Al3Ga2Sb2As3 (Cm) | DFT (r2SCAN) | mean atomic volume: 25 A^3/atom
Ti2NiSi (#123) | DFT (PBEsol) | second-order elastic constant C13: 144.9 GPa | second-order elastic constant C33: 260.7 GPa | second-order elastic constant C44: 97.74 GPa | Voigt-Reuss-Hill Poisson ratio ν_VRH: 0.385 | polycrystalline longitudinal sound velocity: 6.210 km s⁻¹ | polycrystalline shear wave velocity: 2.681 km s⁻¹
MgAgF3 (#148) | DFT (r2SCAN) | lowest Γ-point phonon frequency excluding acoustic modes (imaginary reported as negative): 76.24 cm^-1 | average high-frequency dielectric constant: 2.419 | n_avg (long-wavelength limit, mean over directions): 1.555 | Δn (ne − no): -0.005
LiSmS2 (#166), applied [0001]–[11-20] shear of +1.12% | DFT (PBEsol) | lowest Γ-point phonon frequency excluding acoustic modes (imaginary reported as negative): 154.6 cm^-1